r2SCAN+rVV10 run on amorphous SiO2 with a surface OH density of 4.1 nm⁻², surface O atom (bonded to Si, and to Si of the adsorbate; 0.4 Å below the adsorbate-free surface's top heavy atom) beside the adsorbed product of the step O-H* + SiMe3Cl → O-SiMe2Cl* + CH4, adsorption density 0.69 nm⁻² (remark: one small patch, and a learned potential made the glass; the surface is metastable, as it has a lower form; the product may have lower forms) finished: bonded O–Si distance = 1.61 Å, O–Si bond length to the adsorbate = 1.63 Å